First-principles data

- Zn4AgInSc6 (I4/mmm): DFT (PBEsol) lowest Γ-point phonon frequency excluding acoustic modes (imaginary reported as negative) 52.22 cm^-1
- BiCu2LaO2Se2 (P4mm), +1% biaxial strain in the (100) plane: r2SCAN meta-GGA (remark: without LO-TO splitting) top zone-centre optical mode 426 cm^-1